First-principles data

1. Mg2ZnS3 in Cmc21: r2SCAN incompressibility 65 GPa
2. Cu3Fe3Ga2Se8 in P-4: r2SCAN incompressibility 67 GPa
3. Zn12As7Te2 in C2/m: PBEsol incompressibility 62 GPa
4. Na1 Ni1 O6 Si2 in C2/c: r2SCAN incompressibility 124 GPa